Calculated properties

crystal & symmetry & method & remark & calculated absorption onset relative to the band gap [eV] & direct absorption edge (α = 10 μm⁻¹) [eV] & direct absorption coefficient at 589 nm [per μm] & ideal solar conversion efficiency of a 0.5 micron thick PV cell without phonon-assisted absorption [%] \\
\hline
rhombohedral Ra$_4$SrH$_{10}$ & R-3m, no. 166 & r²SCAN shifted to the HSE06 gap & - & 0.84 & 4.00 & 0.00 & 3.9 \\
triclinic LiBr$_7$ & P-1, no. 2 & r²SCAN+rVV10 shifted to the HSE06 gap & - & 0.19 & 2.67 & 0.00 & 11.5 \\
triclinic Co$_2$Ti$_3$V(PO$_4$)$_6$ & P1, no. 1 & r²SCAN+U shifted to the HSE06 gap & - & 0.00 & 1.48 & 0.69 & 23.3 \\
Rb2LiUS4 & P2/m & r²SCAN+rVV10 shifted to the HSE06 gap & - & 0.36 & 3.35 & 0.00 & 7.2 \\
Ca3Pm2UN6 & C2/m & r²SCAN shifted to the HSE06 gap & 4f levels left out & 0.12 & 2.94 & 0.00 & 10.3 \\
monoclinic Cs$_2$MgPu$_2$Se$_6$ & C2/m, no. 12 & r²SCAN+rVV10 shifted to the HSE06 gap & - & 0.19 & 1.61 & 8.0 & 27.7 \\
Zn3FeCr8Se16 & R3m & r²SCAN shifted to the HSE06 gap & - & 0.18 & 1.59 & 3.2 & 27.3 \\
orthorhombic Sr$_2$EuCu$_2$GaO$_7$ & Ima2, no. 46 & r²SCAN shifted to the HSE06 gap & - & 0.04 & 2.62 & 0.00 & 10.2 \\
Rb4Y3USe8 & R-3m & r²SCAN+rVV10 shifted to the HSE06 gap & - & 0.00 & 3.97 & 3.5 & 32.0 \\
tetragonal Hf$_2$Pt$_2$InBi & I-42d, no. 122 & r²SCAN shifted to the HSE06 gap & - & 0.45 & 1.60 & 24 & 20.2 \\
Li2Ag2HgF6 & C2/m & r²SCAN shifted to the HSE06 gap & - & 0.69 & 4.42 & 0.00 & 4.0 \\
SnGe2Se3 & P21/m & r²SCAN+rVV10 shifted to the HSE06 gap & - & 0.41 & 1.86 & 23 & 18.9 \\